Calculated properties

With PBE, we obtain for Sr3Ru2SnO9 [P4/mmm] (biaxial ε∥ = +1%, (110) plane) a net magnetic moment μ of 0.28 μB/atom.